Compound & Symmetry & Case & Theory & Quadrupole splitting (Ir) [mm/s] & Field gradient Vzz (Ir) [×10²¹ V/m²] & Field gradient's asymmetry (Ir) \\
\hline
Y4IrAg3 & R-3m & 193Ir Mössbauer spectrum & r2SCAN & 1.47 & 9.55 & 0.00 \\